| Formula | Symmetry | Case | Functional | Remark | Result |
|---|---|---|---|---|---|
| orthorhombic HfSi2 | Cmcm | isolated 1.18 nm thick (110) slab, atomic layers: 20, termination: Si on both faces, as-cut spacing to next Si layer: 0.38 Å | DFT (r2SCAN) | - | geometry-optimised interlayer separation (layers 1 and 2 from the top) 0.321 Å; geometry-optimised interlayer separation (layers 2 and 3 from the top) 0.952 Å; geometry-optimised interlayer separation (layers 3 and 4 from the top) 0.383 Å |
| hexagonal Al3Ir | P6_3/mmc | isolated 1.07 nm thick (11-20) slab, 5-layer slab | DFT (r2SCAN) | - | geometry-optimised interlayer separation (layers 1 and 2 from the top) 2.151 Å; geometry-optimised interlayer separation (layers 2 and 3 from the top) 2.153 Å; geometry-optimised interlayer separation (layers 3 and 4 from the top) 2.153 Å |
| tetragonal W2N | I4_1/amd | isolated 0.64 nm thick (100) slab, 3-layer slab | DFT (r2SCAN) | - | geometry-optimised interlayer separation (layers 1 and 2 from the top) 2.130 Å; geometry-optimised interlayer separation (layers 2 and 3 from the top) 2.130 Å |
| cubic TaN | Fm-3m | isolated 1.1 nm thick (100) slab, 5-layer slab | DFT (r2SCAN) | - | geometry-optimised interlayer separation (layers 1 and 2 from the top) 2.225 Å; geometry-optimised interlayer separation (layers 2 and 3 from the top) 2.221 Å; geometry-optimised interlayer separation (layers 3 and 4 from the top) 2.190 Å |
| CoSi | P213 | free-standing 0.62 nm thick (110) film, 12 atomic layers, both faces Si-terminated and cut 0.58 Å above the next Co/Si layer, with 3.7 F atoms/nm² adsorbed in an ordered layer on the top face | DFT (r2SCAN) | magnetic here, unlike the bulk, perhaps spuriously | geometry-optimised interlayer separation (layers 1 and 2 from the top) 0.520 Å; geometry-optimised interlayer separation (layers 2 and 3 from the top) 0.622 Å; geometry-optimised interlayer separation (layers 3 and 4 from the top) 0.220 Å |
| cubic Au | Fm-3m | isolated 0.71 nm thick (111) slab, thickness: 3 atomic layers, adsorbate: N (ordered, top side only), coverage: 6.8 atoms/nm² | DFT (r2SCAN) | the adsorbed layer is unstable against desorbing as molecules | geometry-optimised interlayer separation (layers 1 and 2 from the top) 2.417 Å; geometry-optimised interlayer separation (layers 2 and 3 from the top) 2.379 Å |
| IrSi | Pnma | free-standing 1.94 nm thick (100) film, 21 atomic layers, both faces Si-terminated and cut 1.00 Å above the next Ir layer | DFT (r2SCAN) | - | geometry-optimised interlayer separation (layers 1 and 2 from the top) 0.846 Å; geometry-optimised interlayer separation (layers 2 and 3 from the top) 0.971 Å; geometry-optimised interlayer separation (layers 3 and 4 from the top) 0.778 Å |
| cubic ScAl | Pm-3m | isolated 0.84 nm thick (100) slab, 5 atomic layers, symmetric Al termination | DFT (r2SCAN) | - | geometry-optimised interlayer separation (layers 1 and 2 from the top) 1.534 Å; geometry-optimised interlayer separation (layers 2 and 3 from the top) 1.724 Å; geometry-optimised interlayer separation (layers 3 and 4 from the top) 1.724 Å |